Calculated properties

Compound  Case  Theory  Remark  Result
short-circuited TaN(111)/Hf0.5Zr0.5O2(001)/TaN(111) capacitor with a polar Pca2_1 film and Ta-terminated electrodes  8 cation planes thick, ordered alloy, rock-salt TaN strained to fit the film, abrupt single-domain model, polarization counted from cubic fluorite, with 1/2 O removed and 1/2 F added for each outermost cation at its top interface, polarized toward the top interface  r²SCAN+rVV10  not checked against measurements; an electrode reconstructed  out-of-plane zero-field polarization of the structure in the film's middle (counted from cubic fluorite) 61.4 μC/cm²; electric displacement field in the film's middle 63.3 μC/cm²; out-of-plane strain in the film's middle (relative to the bulk at the same in-plane lattice) -0.4 %
wurtzite-type Al0.75Y0.25N(0001) capacitor with N-terminated HfN(111) electrodes at zero bias  8 cation planes thick, ordered alloy with zigzag chains of the rarer cation, rock-salt HfN strained to fit the film, abrupt single-domain model  r²SCAN+rVV10  not checked against measurements; an electrode reconstructed  out-of-plane zero-field polarization of the structure in the film's middle (counted from the layered hexagonal structure) 112.2 μC/cm²; electric displacement field in the film's middle 110.0 μC/cm²; out-of-plane strain in the film's middle (relative to the bulk at the same in-plane lattice) -0.3 %
PbZr0.5Ti0.5O3(001) thin-film capacitor (polar tetragonal P4mm phase) with Rh-terminated RhAl(001) electrodes at zero bias (short circuit)  17 cation planes thick, ending in (Zr,Ti)O2, ordered alloy, CsCl-type RhAl strained to fit the film, abrupt single-domain model  r²SCAN+rVV10  not checked against measurements; the electrode is strained by up to 5.2%; carriers spilled into the film in r2SCAN+rVV10, so barriers and fields reflect a pinned band edge, not the interface  out-of-plane zero-field polarization of the structure in the film's middle 74.2 μC/cm²; electric displacement field in the film's middle 71.8 μC/cm²
short-circuited WN(0001)/Ga0.67Sc0.33N(0001)/WN(0001) capacitor with a wurtzite film and W-terminated electrodes  8 cation planes thick, ordered alloy with zigzag chains of the rarer cation, NiAs-type WN strained to fit the film, single domain  r²SCAN+rVV10  not checked against measurements; an interface reacted  out-of-plane zero-field polarization of the structure in the film's middle (counted from the layered hexagonal structure) 116.6 μC/cm²; electric displacement field in the film's middle 116.7 μC/cm²; out-of-plane strain in the film's middle (relative to the bulk at the same in-plane lattice) 0.2 %
tetragonal PbTiO3(001) thin film (space group P4mm) with chromium (001) top and bottom electrodes shorted together  16 cation planes thick, ending in TiO2 below and PbO above, bcc Cr strained to fit the film, abrupt single-domain model, polarized away from the top interface  r²SCAN+rVV10  not checked against measurements; carriers spilled into the film in r2SCAN+rVV10, so barriers and fields reflect a pinned band edge, not the interface  out-of-plane zero-field polarization of the structure in the film's middle 89.3 μC/cm²